First-principles data

When Al11AgO17 (P63/mmc) is calculated with DFT (r2SCAN), the formation enthalpy is -3.11 eV atom⁻¹. We ran DFT (r2SCAN) on AlCuBPN4 (I-4) and found that its bulk elastic modulus is 268 GPa. We ran r2SCAN+rVV10 on Li2HgSn2F12 (R-3) and found that its theoretical smallest direct gap is 3.80 eV. We ran DFT (r2SCAN) on Mo2Zr9Ba12O36 (Cmmm) and found that its magnetization M is 0.00 μB/atom. When La2ScRh4Al (I4/mmm) is calculated with DFT (r2SCAN), the elastic shear modulus is 20 GPa and the elastic modulus is 57 GPa. When ordered Hg0.2Cd0.8S (R3m) is calculated with HSE06+D3, the theoretical VBM–CBM gap is 1.58 eV. When VAuO4 (P21/m) is calculated with r2SCAN+rVV10, the theoretical VBM–CBM gap is 1.18 eV. We ran DFT (r2SCAN) on ZnLa3O6 (Cmc21) (remark: with most of the surface rearranged) and found that its crystal elongation from the Wulff construction is 1.05, its equilibrium crystal shape (ECS) flatness is 1.12, its area fraction of the dominant facet family in the Wulff shape is 90 %, its ⟨γ⟩_Wulff is 0.63 J/m^2, its nanoparticle formation energy (size 5 nm) is -2.936 eV atom⁻¹ and its equilibrium morphology sphericity is 0.87. We ran r2SCAN+U on ScNiMgLiO4 (P4/mmm) and found that its theoretical smallest direct gap is 3.44 eV. We ran r2SCAN+rVV10 on BeZnHgTe3 (C2221) and found that its ionisation energy of a hydrogen-like donor is 17.3 meV, its effective Bohr radius of a hydrogenic donor is 31.8 Å and its effective static dielectric constant seen by a point charge is 13.0. When TaBi6O12(11-20) surface (R-3) is calculated with DFT (r2SCAN) (remark: on (11−20), nearest to O), the ΔE‡_diss from H2(g) (r²SCAN) is 0.7 eV and the ETS for H2 dissociation in r2SCAN is 0.70 eV. We ran hybrid DFT (HSE06) on CuFeSiS4 (I-4) and found that its theoretical smallest direct gap is 2.01 eV. When KAc2AsTe2 (P-3m1) is calculated with r2SCAN+rVV10, the average volume per atom is 37.9 Å³/atom. When AlCuPt4 (Cm) is calculated with DFT (r2SCAN), the magnetization M is 0.00 μB/atom. We ran DFT (r2SCAN) on Au3Ta6N2 (C2/m) and found that its formation enthalpy is -0.55 eV atom⁻¹. When Sr3BaTe2Se2(001) surface (P4/nmm) is calculated with learned potential, on a structure that it relaxed and DFT didn't, the MLIP adsorption energy of O (MLIP-relaxed structure, no DFT relaxation) is 1.76 eV, the MLIP adsorption energy of S (MLIP-relaxed structure, no DFT relaxation) is 0.30 eV and the oxygen adsorption energy minus sulfur adsorption energy from a machine-learning force field (MLFF), on an MLFF-optimised structure not optimised by DFT is 1.45 eV. When CdCo8MgB8 (P21/m) is calculated with DFT (r2SCAN), the D_calc is 7.20 g/cm^3, the E_hull (compound itself excluded from the hull) is 47 meV per atom, the E_coh is 5.23 eV atom⁻¹ and the electronic density of states at the Fermi level N(EF) is 0.24 per eV per atom. When Ta2Sc5N5 (I4/mmm) is calculated with DFT (r2SCAN), the elastic shear modulus is 126 GPa and the elastic modulus is 312 GPa. When ZrCr4N5 (I4/m) is calculated with DFT (PBEsol), the bulk elastic modulus is 265 GPa. When ZnKAs (P4/nmm) is calculated with DFT (r2SCAN), the magnetization M is 0.00 μB/atom. When La2BaO4 (Pnma) is calculated with hybrid DFT (HSE06), the theoretical smallest direct gap is 4.62 eV. When Ga3PdNi2(041) surface (Cmmm) (no spin) is calculated with DFT (r2SCAN), the surface energy γ is 1.47 J/m^2. We ran hybrid DFT (HSE06) on SnPO4 (C2) and found that its theoretical VBM–CBM gap is 4.90 eV. When B2 ReTi is calculated with DFT (r2SCAN), the elastic shear modulus is 79 GPa and the elastic modulus is 214 GPa. When beta-chromium(III) arsenate is calculated with DFT (r2SCAN), the elastic shear modulus is 65 GPa and the elastic modulus is 163 GPa. We ran DFT (r2SCAN) on TcBaK3Sb3F24 (Pmm2) and found that its formation enthalpy is -2.86 eV atom⁻¹. We ran DFT (r2SCAN) on Mg2BaSi2 (I4/mmm) and found that its magnetization M is 0.00 μB/atom. We ran DFT (r2SCAN) on Mg4CsAs3 (P4/mmm) and found that its magnetization M is 0.00 μB/atom. When Y4Pb3O12 (P-1) is calculated with DFT (r2SCAN), the average volume per atom is 14.0 Å³/atom. When Al23Y11Ge2N36 (P1) is calculated with r2SCANh, the formation enthalpy is -1.55 eV atom⁻¹. When CaPtIn4 (Cmcm) is calculated with DFT (r2SCAN), the D_calc is 8.14 g/cm^3, the E_hull (compound itself excluded from the hull) is 7 meV per atom, the E_coh is 3.49 eV atom⁻¹ and the electronic density of states at the Fermi level N(EF) is 0.30 per eV per atom. We ran DFT (PBEsol) on ordered In0.25Ga0.75Te (I422) and found that its elastic shear modulus is 20 GPa and its elastic modulus is 49 GPa.